Calculated properties

Q: What does SevenNet-0 (machine-learned potential) give for neutral Va_O (5-fold site) in IrCa2O4 (Cmmm) (28-atom supercell, referenced to the pure elements)?
A: The E_f is 3.8 eV.

Q: What does HSE06+D3(BJ) give for a neutral Se-on-Sn antisite (site 4 of 4) in Sn4S6SeTe (P3m1) (36-atom cell)?
A: The density of states N(E) averaged over approximately E_F ± 0.4 eV is 0.120 states/eV per atom.

Task: estimate the HSE06 result for the (11-20) surface plane of Al3Cu2Co (P3m1) (8.2 Å thin film).
Answer: net magnetization 0.3 μB per atom

As measured, MgSiO3 (enstatite, Pbca) has a band gap of 8.8 eV (300 K, normal-incidence specular reflectance).
Q: What does DD-r²SCANH give for akimotoite (magnesium metasilicate)?
A: The computed widest DOS gap near the Fermi level E_F is 10.30 eV and the computed ε(lowest unoccupied) − ε(highest occupied) is 10.30 eV.

Q: What does PBEsol give for Zr6N6TeS2 (P-31m)?
A: The E_form is -1.7 eV per atom.

Task: estimate the HSE06 result for the (010) surface plane of MgSbSe2I (C2/m) (8.1 Å thin film).
Answer: E_vac − E_VBM 6.2 eV

Task: estimate the HSE06 result for Sn_P in Al3CuP2Se2 (P-4m2) (on 1 of 8 sublattice sites) (remark: doubtful: it includes the strain energy of another functional's geometry).
Answer: ΔE_sub 3.3 eV

Q: What does HSE06 give for the (11-20) surface plane of WRaF6 (R-3m) (3.8 Å thin film) (remark: doubtful)?
A: The computed minimum direct energy gap is 1.344 eV.

Task: estimate the HSEsol result for the (001) surface plane of Ag4Si (P-42_1c) (8.6 Å thin film).
Answer: density of states N(E) averaged over approximately E_F ± 0.2 eV 0.245 states/eV per atom

Q: What does r2SCAN give for a sheet of ordered Sn0.5Ge0.5SSe (P2_1/m) (number of layers: 4) (remark: doubtful)?
A: The average electron effective mass is 0.32 mₑ.

Task: estimate the LDA result for Re incorporated on the Sn sublattice in Cu$_{2}$ZnSnS$_{4}$ (I$\bar{4}$2m, no. 121) (1 in 5).
Answer: total spin magnetic moment of the cell 1.03 μB and largest local magnetic moment (spin contribution) 0.555 μB

Task: estimate the HISS result for the (110) surface plane of silver aluminate (I-42d) (8.7 Å thin film).
Answer: conduction band minimum below the vacuum level 4.0 eV

Q: What does r²SCAN+rVV10 give for the (11-20) surface of VGaO2 (R-3m) (8.3 Å film)?
A: The density of states N(E) averaged over approximately E_F ± 0.2 eV is 0.285 states/eV per atom.

Experimentally, Ni2Si (orthorhombic, Pnma) has a formation enthalpy of -34.1 kcal/mol (298 K).
Q: What does LDA give for Ni2Si (P4/nmm) (remark: doubtful: it includes the strain energy of another functional's geometry)?
A: The E_form is -0.6 eV per atom.

Task: estimate the r²SCAN+D3(BJ) result for neutral Ta_Hf (next to 6 Te) in TaHf2Se3Te3 (P3m1) (36-atom supercell, referenced to the pure elements).
Answer: E_f 1.6 eV

Q: What does LDA give for the (001) surface of Mg2InBi (Pmmn) (10.5 Å film)?
A: The computed band gap E_g is 0.0 eV.

Q: What does PBEsol give for Sn_Pt (11-fold site) in diplatinum silicide (P31m) (on 1 of 18 sublattice sites)?
A: The density of states N(E) averaged over approximately E_F ± 0.4 eV is 0.247 states/eV per atom.

Q: What does BEEF-vdW give for Pt8LaSr3 (Cm)?
A: The density of states N(E) averaged over approximately E_F ± 0.4 eV is 0.589 states/eV per atom.

Q: What does r2SCAN give for neutral Co_Ir in CoIrW2 (P4/mmm) (32 atoms per supercell)?
A: The density of states N(E) averaged over approximately E_F ± 0.4 eV is 0.546 states/eV per atom.

Task: estimate the AM05 result for neutral Va_Al in Al2FeZr6 (P-62m) (27 atoms per supercell).
Answer: density of states N(E) averaged over approximately E_F ± 0.4 eV 1.177 states/eV per atom

Q: What does r²SCAN+rVV10 give for neutral Pt_Cu (site 1 of 3) in Cu3Pt5 (P1) (24 atoms per supercell)?
A: The density of states N(E) averaged over approximately E_F ± 0.4 eV is 0.879 states/eV per atom.

Task: estimate the PET-OMat-S (machine-learned potential) result for HfCuInS3 (P2_1/m).
Answer: K_0 38 GPa

Q: What does PBEsol give for Fe_Al (next to 6 Al, 3 Co, 2 Rh and 3 Ru) in Al3CoRhRu (P3m1) (on 1 of 18 sublattice sites)?
A: The density of states N(E) averaged over approximately E_F ± 0.4 eV is 0.342 states/eV per atom, the spin polarization near the Fermi level is 0.98 %, the total spin magnetic moment of the cell is 3.767 μB and the largest local magnetic moment (spin contribution) is 2.848 μB.

Q: What does HSE06 give for Ti_Cr in Cr4MnMgSe8 (I-4m2) (on 1 of 8 sublattice sites)?
A: The computed ε(lowest unoccupied) − ε(highest occupied) is 1.259 eV, the total spin magnetic moment of the cell is 32 μB and the largest local magnetic moment (spin contribution) is 4.513 μB.

Task: estimate the LDA result for SnCuAg (F-43m).
Answer: density of states N(E) averaged over approximately E_F ± 0.4 eV 0.364 states/eV per atom

Task: estimate the r2SCAN result for Cr_Ru in ThCr2Si2-type Ru2BaAs2 (with 25% chromium).
Answer: density of states N(E) averaged over approximately E_F ± 0.4 eV 0.546 states/eV per atom, spin polarization near the Fermi level -34.03 %, total spin magnetic moment of the cell 2.736 μB and largest local magnetic moment (spin contribution) 3.094 μB

Q: What does PET-OMAD-S (machine-learned potential) give for Mo3GeSi5 (Imm2)?
A: The mean atomic volume is 14 A^3/atom.

Q: What does HSE06 give for Mn_Ir in iridium monoboride (Cmcm) (on 1 of 16 sublattice sites)?
A: The ΔE_sub is 2.6 eV.

Q: What does HSE06 give for Si substituting for As (site 2 of 3) in Al4PAs3 (P3m1) (1 in 12)?
A: The ΔE_sub is 2.6 eV.

Q: What does PBEsol give for the (11-20) surface plane of Hf2CSn (R3m) (8.2 Å thin film)?
A: The work function φ is 3.7 eV.

Task: estimate the r²SCAN+rVV10 result for Lu_Zr in cubic zirconium vanadate (Pa-3) (on 1 of 4 sublattice sites).
Answer: ΔE_sub 2.7 eV

Task: estimate the LDA result for V3Si (Fm-3m).
Answer: density of states N(E) averaged over approximately E_F ± 0.4 eV 1.080 states/eV per atom